Computed values

r²SCAN gives GeTe (germanium monotelluride) (space group R3m) (polar rhombohedral structure, in hydrostatic tension) an interatomic distance of the most elongated Ge-Te neighbor pair at 4.4% average linear strain of 3.649 Å, an interatomic distance of the most elongated Ge-Te neighbor pair at 5% average linear strain of 3.706 Å and an interatomic distance of the most elongated Ge-Te neighbor pair at 6% average linear strain of 3.814 Å.